crystal & space group & method & result \\
\hline
C$_2$H$_4$N$_8$O$_2$Zn & C2/c, No. 15 & r²SCAN+rVV10 & electron DOS mass m$_{de}$ 6.7 m_e; N$_c$ at 300 K 4.3e+20 cm^-3; CB1–CB2 separation 0.06 eV; effective mass of a hole (m*$_h$) 20 m_e; effective hole mass for density of states calculations 19 m_e; effective density of states at the valence band edge at 300 K 2.1e+21 cm^-3 \\
Co$_3$Ba$_2$N$_2$ & Cmce, No. 64 & r2SCAN & electron DOS mass m$_{de}$ 1.5 m_e; N$_c$ at 300 K 4.7e+19 cm^-3; separation between the lowest conduction band and the next one of the same spin 0.05 eV; effective mass of a hole (m*$_h$) 0.72 m_e; effective hole mass for density of states calculations 0.93 m_e; effective density of states at the valence band edge at 300 K 2.3e+19 cm^-3 \\
C$_{16}$H$_{40}$CuN$_{14}$ & I4/m, No. 87 & r²SCAN+rVV10 & electron DOS mass m$_{de}$ 15 m_e; N$_c$ at 300 K 1.5e+21 cm^-3; separation between the lowest conduction band and the next one of the same spin 2.72 eV; spin splitting between the conduction band edges 2.66 eV; effective hole mass for density of states calculations 13 m_e; effective density of states at the valence band edge at 300 K 1.2e+21 cm^-3 \\
WPuO$_6$ & R$\bar{3}$, No. 148 & r2SCAN & electron DOS mass m$_{de}$ 2.3 m_e; N$_c$ at 300 K 8.6e+19 cm^-3; separation between the lowest conduction band and the next one of the same spin 0.25 eV; effective mass of a hole (m*$_h$) 11 m_e; effective hole mass for density of states calculations 12 m_e; effective density of states at the valence band edge at 300 K 9.9e+20 cm^-3 \\
barium antimonate & Fddd, No. 70 & r2SCAN & electron DOS mass m$_{de}$ 0.43 m_e; N$_c$ at 300 K 7.1e+18 cm^-3; CB1–CB2 separation 1.48 eV; effective mass of a hole (m*$_h$) 3.1 m_e; effective hole mass for density of states calculations 4.4 m_e; effective density of states at the valence band edge at 300 K 2.3e+20 cm^-3 \\
C14H17N3O3 & P-1 & r²SCAN+rVV10 & electron DOS mass m$_{de}$ 5.9 m_e; N$_c$ at 300 K 3.6e+20 cm^-3; CB1–CB2 separation 0.14 eV; effective mass of a hole (m*$_h$) 4.2 m_e; effective hole mass for density of states calculations 7.0 m_e; effective density of states at the valence band edge at 300 K 4.6e+20 cm^-3 \\
C$_9$H$_{12}$N$_2$O$_5$ & P2$_1$, No. 4 & r²SCAN+rVV10 & electron DOS mass m$_{de}$ 9.5 m_e; N$_c$ at 300 K 7.3e+20 cm^-3; CB1–CB2 separation 0.00 eV; effective mass of a hole (m*$_h$) 18 m_e; effective hole mass for density of states calculations 23 m_e; effective density of states at the valence band edge at 300 K 2.7e+21 cm^-3 \\
CsZnVP6O18 & P1 & r²SCAN+U & electron DOS mass m$_{de}$ 10 m_e; N$_c$ at 300 K 8.5e+20 cm^-3; separation between the lowest conduction band and the next one of the same spin 1.87 eV; spin splitting between the conduction band edges 1.26 eV; effective mass of a hole (m*$_h$) 25 m_e; effective hole mass for density of states calculations 9.2 m_e \\
VMnCs$_2$Se$_4$ & Fddd, No. 70 & r²SCAN+rVV10 & electron DOS mass m$_{de}$ 4.6 m_e; N$_c$ at 300 K 2.5e+20 cm^-3; separation between the lowest conduction band and the next one of the same spin 0.00 eV; effective mass of a hole (m*$_h$) 3.6 m_e; effective hole mass for density of states calculations 5.3 m_e; effective density of states at the valence band edge at 300 K 3.1e+20 cm^-3 \\
C4H5O4NS & P-1 & r²SCAN+rVV10 & electron DOS mass m$_{de}$ 7.0 m_e; N$_c$ at 300 K 4.7e+20 cm^-3; CB1–CB2 separation 0.12 eV; effective mass of a hole (m*$_h$) 6.2 m_e; effective hole mass for density of states calculations 7.7 m_e; effective density of states at the valence band edge at 300 K 5.4e+20 cm^-3 \\
Sn$_2$AgTeS$_3$ & R$\bar{3}$m, No. 166 & r²SCAN+rVV10 & electron DOS mass m$_{de}$ 0.52 m_e; N$_c$ at 300 K 9.4e+18 cm^-3; CB1–CB2 separation 0.00 eV; effective mass of a hole (m*$_h$) 0.88 m_e; effective hole mass for density of states calculations 3.8 m_e; effective density of states at the valence band edge at 300 K 1.9e+20 cm^-3 \\
nickel aluminate & Cm, No. 8 & r²SCAN+U & electron DOS mass m$_{de}$ 6.0 m_e; N$_c$ at 300 K 3.7e+20 cm^-3; separation between the lowest conduction band and the next one of the same spin 0.07 eV; effective hole mass for density of states calculations 11 m_e; effective density of states at the valence band edge at 300 K 9.6e+20 cm^-3; splitting between the top valence band and the next same-spin band 0.21 eV \\
Ba2AmZrO6 & P4/mmm & r2SCAN & electron DOS mass m$_{de}$ 9.4 m_e; N$_c$ at 300 K 7.3e+20 cm^-3; separation between the lowest conduction band and the next one of the same spin 0.02 eV; effective mass of a hole (m*$_h$) 1.0 m_e; effective hole mass for density of states calculations 3.0 m_e; effective density of states at the valence band edge at 300 K 1.3e+20 cm^-3 \\
ZrFeI$_6$ & P$\bar{3}$1m, No. 162 & r²SCAN+U+rVV10 & electron DOS mass m$_{de}$ 5.7 m_e; N$_c$ at 300 K 3.4e+20 cm^-3; separation between the lowest conduction band and the next one of the same spin 0.00 eV; effective mass of a hole (m*$_h$) 1.3 m_e; effective hole mass for density of states calculations 1.9 m_e; effective density of states at the valence band edge at 300 K 6.5e+19 cm^-3 \\
Bi$_4$P$_6$Se$_{18}$ & P$\bar{1}$, No. 2 & r²SCAN+rVV10 & electron DOS mass m$_{de}$ 1.5 m_e; N$_c$ at 300 K 4.8e+19 cm^-3; CB1–CB2 separation 0.02 eV; effective mass of a hole (m*$_h$) 5.0 m_e; effective hole mass for density of states calculations 4.8 m_e; effective density of states at the valence band edge at 300 K 2.7e+20 cm^-3 \\
SrPdO3 & Pnma & r2SCAN & electron DOS mass m$_{de}$ 8.0 m_e; N$_c$ at 300 K 5.7e+20 cm^-3; CB1–CB2 separation 0.00 eV; effective mass of a hole (m*$_h$) 3.1 m_e; effective hole mass for density of states calculations 8.3 m_e; effective density of states at the valence band edge at 300 K 6.1e+20 cm^-3 \\
C$_8$H$_5$F$_2$N$_3$S & P2$_1$/c, No. 14 & r²SCAN+rVV10 & electron DOS mass m$_{de}$ 7.9 m_e; N$_c$ at 300 K 5.6e+20 cm^-3; CB1–CB2 separation 0.00 eV; effective mass of a hole (m*$_h$) 15 m_e; effective hole mass for density of states calculations 11 m_e; effective density of states at the valence band edge at 300 K 9.7e+20 cm^-3 \\
Cs2KTbF6 & I4/m & r2SCAN & electron DOS mass m$_{de}$ 0.48 m_e; N$_c$ at 300 K 8.4e+18 cm^-3; CB1–CB2 separation 1.06 eV; effective mass of a hole (m*$_h$) 20 m_e; effective hole mass for density of states calculations 23 m_e; effective density of states at the valence band edge at 300 K 2.8e+21 cm^-3 \\
NiCO4 & P21 & r²SCAN+U & electron DOS mass m$_{de}$ 8.2 m_e; N$_c$ at 300 K 5.9e+20 cm^-3; separation between the lowest conduction band and the next one of the same spin 0.00 eV; spin splitting between the conduction band edges 1.54 eV; effective mass of a hole (m*$_h$) 11 m_e; effective hole mass for density of states calculations 14 m_e \\
K2Cd(SeCN)4·2H2O & C2/c & r²SCAN+rVV10 & electron DOS mass m$_{de}$ 0.87 m_e; N$_c$ at 300 K 2e+19 cm^-3; CB1–CB2 separation 0.13 eV; effective mass of a hole (m*$_h$) 5.7 m_e; effective hole mass for density of states calculations 7.6 m_e; effective density of states at the valence band edge at 300 K 5.2e+20 cm^-3 \\
CdH$_3$SI$_3$ & Pm, No. 6 & r²SCAN+rVV10 & electron DOS mass m$_{de}$ 0.30 m_e; N$_c$ at 300 K 4.2e+18 cm^-3; CB1–CB2 separation 1.18 eV; effective mass of a hole (m*$_h$) 1.8 m_e; effective hole mass for density of states calculations 4.8 m_e; effective density of states at the valence band edge at 300 K 2.7e+20 cm^-3 \\
C$_2$H$_{10}$Cl$_2$N$_2$Pt & P4/mnc, No. 128 & r²SCAN+rVV10 & electron DOS mass m$_{de}$ 2.3 m_e; N$_c$ at 300 K 8.9e+19 cm^-3; CB1–CB2 separation 0.07 eV; effective mass of a hole (m*$_h$) 0.59 m_e; effective hole mass for density of states calculations 2.7 m_e; effective density of states at the valence band edge at 300 K 1.1e+20 cm^-3 \\
Ba2LaUS6 & P21/c & r²SCAN+rVV10 & electron DOS mass m$_{de}$ 6.9 m_e; N$_c$ at 300 K 4.6e+20 cm^-3; separation between the lowest conduction band and the next one of the same spin 0.00 eV; effective hole mass for density of states calculations 25 m_e; effective density of states at the valence band edge at 300 K 3.2e+21 cm^-3; splitting between the top valence band and the next same-spin band 0.00 eV \\
Rb2RuCl4F2 & C2/m & r²SCAN+rVV10 & electron DOS mass m$_{de}$ 28 m_e; N$_c$ at 300 K 3.7e+21 cm^-3; separation between the lowest conduction band and the next one of the same spin 0.01 eV; effective mass of a hole (m*$_h$) 3.2 m_e; effective hole mass for density of states calculations 4.4 m_e; effective density of states at the valence band edge at 300 K 2.3e+20 cm^-3 \\